First-principles data

Calculations on gaseous VBr2⁺ (triplet, cation of: vanadium dibromide) with ωB97X-D3(BJ) yield a V-Br distance (center to ligand) of 2.213 Å and a Br-V-Br angle of 118 degrees.